First-principles data

| formula | space group | system | method | remark | result | measured |
|---|---|---|---|---|---|---|
| monoclinic ordered Zn₀.₈Cd₀.₂S₀.₆Se₀.₄ | Cm | - | revPBE+D3(BJ) | doubtful: it includes the strain energy of another functional's geometry | ΔE_mix vs. Cm Cd₅S₃Se₂ and Cm Zn₅S₃Se₂ 6.609 meV atom⁻¹ | - |
| MnCoFe3Ni3 | P-4m2 | - | DFT (PBE) | - | volume per atom 11.5 A^3/atom | - |
| hexagonal ordered W₀.₅Mo₀.₅SSe | P6̄m2 | Sc dopant on a Mo site (ScMo), site fraction 1/4 | PBE+D3(BJ) | - | substitution energy E_sub 0.08 eV | - |
| tetragonal TiNbO₄(100) | I4̄m2 | 5.9 Å thick | DFT (PBEsol) | - | net magnetization 0.01 μB/atom | - |
| monoclinic Ca₄PAsI₂ | C2/m | - | DFT (PBE) | - | minimum atomic pair distance r_min 2.861 angstrom | - |
| rhombohedral PtNi(112̄0) | R3̄m | 6.7 Å thick | DFT-LDA | - | net magnetization 0.46 μB/atom | - |
| hexagonal CuBa(101̄0) | P6₃/mmc | 11.6 Å thick | PBE+D3(BJ) | doubtful: it includes the strain energy of another functional's geometry | γ_surf 0.73 J/m² | - |
| wurtzite aluminum nitride(101̄0) | P6₃mc | 16.2 Å thick | PBE+D3 | - | IP 5.61 eV | AlN (P63mc): ionisation energy = 9.5 eV (air-exposed epitaxial film, unchanged after sputter and anneal, synchrotron ARUPS) |
| Sb₂SSeTe | - | neutral Te vacancy defect (VTe) (3-fold site) in a sheet, 20-atom host supercell, chemical potentials taken from the elemental phases | DFT (PBE) | - | formation energy 1.11 eV | - |
| orthorhombic Sr₂LiGe₃ | Pnnm | neutral Li-on-Ge antisite defect (LiGe) (4-fold site), 48-atom host supercell, chemical potentials taken from the elemental phases | MACE-MPA-0 (machine-learned potential) | - | formation energy 0.97 eV | - |
| Hf2S2TeSe | P-1 | - | SevenNet-l3i5 (machine-learned potential) | doubtful: it includes the strain energy of another functional's geometry | formation enthalpy -1.33 eV per atom | - |
| monoclinic NiCoHfSi₂ | C2/m | neutral Co-on-Hf antisite defect (CoHf), 30-atom host supercell, chemical potentials taken from the elemental phases | SevenNet-0 (machine-learned potential) | - | formation energy 3.18 eV | - |
| tetragonal Ni₂LaSiGe(110) | I4mm | 6.2 Å thick | DFT (PBEsol) | - | γ_surf 1.55 J/m² | - |
| wurtzite cadmium sulfide | P6₃mc | - | r2SCAN meta-GGA | - | formation enthalpy -0.83 eV per atom | formation enthalpy = -162 kJ/mol (α (hexagonal), 298 K) |
| rhombohedral BiSnSbSe₄ | R3m | neutral Se-on-Sn antisite defect (SeSn), supercell size: 28 atoms | DFT-LDA | - | calculated HOMO-LUMO gap 0.106 eV | - |
| molybdenum trioxide-II | P2₁/m | isolated sheet, number of layers: 1 | DFT (PBE) | - | electron affinity (EA) 6.82 eV | MoO3 (Pnma): electron affinity = 6.4 eV |